Pb3SnSe4 in R-3m, #166, -3% (0001) biaxial strain | HISS | energy relative to the unstrained structure 14.25 meV atom⁻¹ | mean in-plane stress σ_∥ (positive = tensile) -2.564 GPa
VRhSb in F-43m, #216, 2.5 GPa | GGA-PBEsol | frequency of the lowest Γ-point optical mode (negative values denote imaginary frequencies) 208.0 cm-1
Li2Mg2AsP in P-4m2, #115, superlattice, 1/1 stacking | GGA-PBEsol | volume 18.5 A^3/atom
Sn3Si5GeC3 in Cm, #8 | r²SCAN | volume 18.3 A^3/atom
Ba2GeI6 in R-3m | HSE06+D3(BJ) | frequency of the lowest Γ-point optical mode (negative values denote imaginary frequencies) -65.50 cm-1
In4N2PAs in Pmm2, #25 | PET-MAD-S 1.6 (machine-learned potential) | volume 20.7 A^3/atom
Ga2AlB2Sb5 in R3m, #160 | GGA-PBEsol | bulk modulus B_0 64 GPa
RbKZn2Sb2 in P-3m1, #164 | LDA (remark: without LO-TO splitting) | maximum zone-center phonon frequency (no LO-TO splitting) 218 cm-1
PdNi2Sn4 in R-3m, #166, 8 GPa | BLYP | density of states N(E) averaged over approximately E_F ± 0.2 eV 0.325 states/eV per atom
Sr2CaGeO in P4/mmm | r2SCAN+rVV10 (remark: doubtful: the cell and its end members may not have kept one structure) | ΔH_mix relative to Ca3GeO (Pm-3m) and Sr3GeO (Pm-3m) 22.88 meV atom⁻¹
YZr3 in Pmm2, #25 | rMS-RPBEl (remark: doubtful: the average over energy may be far from the value at the Fermi level itself, and can even change the other way) | density of states N(E) averaged over approximately E_F ± 0.2 eV 0.889 states/eV per atom | Fermi-surface average of v_F 2.593 10⁵ m/s
V4ZrS5Se5 in P3m1, #156 | LDA (remark: doubtful: it includes the strain energy of another functional's geometry) | enthalpy of formation -0.92 eV per atom
Ag3Sn in I4/mmm, #139 | GGA-PBEsol | phonon resistivity ρ_ph perpendicular to c at T = 300 K 8.317 μΩ cm | phonon-limited resistivity along the c axis at 300 K 11.53 μΩ cm | λ_e-ph 0.360 | electron mean free path at 300 K 12.62 nm [expt.: Ag3Sn (Cu3Ti type (oP8), Pmmn): resistivity 12.5 μΩ cm]
Mg2Rh in I4/mcm, #140 | GGA-PBEsol | bulk modulus B_0 67 GPa
Sc3HfAl2Rh6 in Immm, #71 | BLYP | density of states N(E) averaged over approximately E_F ± 0.4 eV 0.420 states/eV per atom
Rb2AuF5 in P4/mmm, #123, in the Rb2CuF5 lattice | PBEsol+SOC | density of states N(E) averaged over approximately E_F ± 0.2 eV 0.620 states/eV per atom